With SevenNet-0 (machine-learned potential), we obtain for Ti2GeO in R-3m (remark: doubtful: the cell is unstable against strain in DFT) a c44 of 58.40 GPa, a Poisson's ratio νH in the Hill approximation of 0.367, a longitudinal wave velocity of the polycrystalline aggregate of 6.202 km/s, a polycrystalline shear wave velocity of 2.840 km/s and a Debye characteristic temperature from elastic data of 403.6 K.
Calculations on ScPt2Sn in P4/mmm with HSE06 hybrid DFT yield a c44 of 45.71 GPa.
Calculations on Al2GaInSb4 in P-4m2 with PET-MAD-S 1.6 (machine-learned potential) yield a c44 of 32.42 GPa, a Poisson's ratio νH in the Hill approximation of 0.280, a HV (empirical estimate) of 3.737 GPa, a longitudinal wave velocity of the polycrystalline aggregate of 4.062 km/s, a polycrystalline shear wave velocity of 2.245 km/s and a Debye characteristic temperature from elastic data of 237.9 K.
With PET-OMat-S (machine-learned potential), we obtain for Ga2AgPd2Y in P-3m1 a c44 of 30.66 GPa, a Poisson's ratio νH in the Hill approximation of 0.358, a longitudinal wave velocity of the polycrystalline aggregate of 4.060 km/s, a polycrystalline shear wave velocity of 1.909 km/s and a Debye characteristic temperature from elastic data of 243.0 K.
Calculations on ZrCdSeO6 in P312 with MACE-MPA-0 (machine-learned potential) yield a c44 of 18.07 GPa, a Poisson's ratio νH in the Hill approximation of 0.348, a longitudinal wave velocity of the polycrystalline aggregate of 5.032 km/s, a polycrystalline shear wave velocity of 2.431 km/s and a Debye characteristic temperature from elastic data of 346.4 K.
Calculations on GaIrSr2 in R3m with SevenNet-l3i5 (machine-learned potential) yield a c44 of 0.39 GPa, a Poisson's ratio νH in the Hill approximation of 0.367, a longitudinal wave velocity of the polycrystalline aggregate of 1.921 km/s, a polycrystalline shear wave velocity of 0.881 km/s and a Debye characteristic temperature from elastic data of 90.70 K.
With SevenNet-l3i5 (machine-learned potential), we obtain for Ti4Nb7Mo in I4/mmm a c44 of 10.38 GPa, a Poisson's ratio νH in the Hill approximation of 0.451, a longitudinal wave velocity of the polycrystalline aggregate of 4.783 km/s, a polycrystalline shear wave velocity of 1.431 km/s and a Debye characteristic temperature from elastic data of 186.7 K.
Calculations on TiZrSb in I4mm with MACE-MPA-0 (machine-learned potential) yield a c44 of 73.43 GPa, a Poisson's ratio νH in the Hill approximation of 0.278, a longitudinal wave velocity of the polycrystalline aggregate of 5.360 km/s, a polycrystalline shear wave velocity of 2.971 km/s and a Debye characteristic temperature from elastic data of 362.4 K.
With PET-OMAD-S (machine-learned potential), we obtain for MoSiSb in I4mm a c44 of 75.18 GPa, a Poisson's ratio νH in the Hill approximation of 0.264, a longitudinal wave velocity of the polycrystalline aggregate of 5.590 km/s, a polycrystalline shear wave velocity of 3.165 km/s and a Debye characteristic temperature from elastic data of 411.7 K.
Calculations on Ag2InGaSe4 in I-42m with DFT (PBEsol) yield a c44 of 22.07 GPa, a Poisson's ratio νH in the Hill approximation of 0.371, a longitudinal wave velocity of the polycrystalline aggregate of 3.694 km/s, a polycrystalline shear wave velocity of 1.674 km/s and a Debye characteristic temperature from elastic data of 190.3 K.
With PET-MAD-S 1.6 (machine-learned potential), we obtain for GaZnRh2 in P4/mmm a c44 of 91.45 GPa, a Poisson's ratio νH in the Hill approximation of 0.291, a longitudinal wave velocity of the polycrystalline aggregate of 5.314 km/s, a polycrystalline shear wave velocity of 2.885 km/s and a Debye characteristic temperature from elastic data of 403.7 K.
With rigid-ion Morse (force field), we obtain for Mg6ZnO7 in R-3m a c44 of 99.47 GPa, a Poisson's ratio νH in the Hill approximation of 0.251, a longitudinal wave velocity of the polycrystalline aggregate of 8.715 km/s, a polycrystalline shear wave velocity of 5.027 km/s and a Debye characteristic temperature from elastic data of 785.7 K.
Calculations on Zn2Hg2CdSe5 in R3m with Stillinger-Weber (force field) yield a c44 of 20.10 GPa, a Poisson's ratio νH in the Hill approximation of 0.314, a longitudinal wave velocity of the polycrystalline aggregate of 3.685 km/s, a polycrystalline shear wave velocity of 1.917 km/s and a Debye characteristic temperature from elastic data of 216.4 K.
Calculations on WTi2Si2 in P4/mbm with SevenNet-0 (machine-learned potential) yield a c44 of 82.97 GPa, a Poisson's ratio νH in the Hill approximation of 0.340, a longitudinal wave velocity of the polycrystalline aggregate of 5.847 km/s, a polycrystalline shear wave velocity of 2.876 km/s and a Debye characteristic temperature from elastic data of 389.8 K.
With PET-OMAD-S (machine-learned potential), we obtain for AlIn2La in P4/mmm a c44 of 40.51 GPa, a Poisson's ratio νH in the Hill approximation of 0.308, a longitudinal wave velocity of the polycrystalline aggregate of 3.939 km/s, a polycrystalline shear wave velocity of 2.076 km/s and a Debye characteristic temperature from elastic data of 238.1 K.
With HSE06 hybrid DFT, we obtain for Mo3CrZrTi in R3m a c44 of 62.01 GPa, a Poisson's ratio νH in the Hill approximation of 0.353, a longitudinal wave velocity of the polycrystalline aggregate of 6.102 km/s, a polycrystalline shear wave velocity of 2.906 km/s and a Debye characteristic temperature from elastic data of 382.6 K.